Calculations on a Cl atom (bonded to 3 Ru of the surface) of reacted BCl3 (split into BCl2 (on Ru) and Cl (on Ru)) on bare Ru(0001) (coverage 0.99 per nm²) with r²SCAN+rVV10 (remark: other products may be lower) yield a shortest Cl–Ru_surf bond distance of 2.46 Å, a longest Cl–Ru bond length to the surface of 2.49 Å and a Δz above the uppermost heavy atom of the adsorbate-free surface of 1.9 Å.